When randomly distributed Pt_Mo substitutional defects in Mo (molybdenum) in Im-3m, No. 229 (3.0 per 100 lattice sites) is calculated with DFT (PBEsol), the smallest nearest-neighbour separation between platinum atoms is 2.86 Å, the shortest Pt–Mo distance is 2.65 Å and the smallest nearest-neighbour separation between molybdenum atoms is 2.59 Å.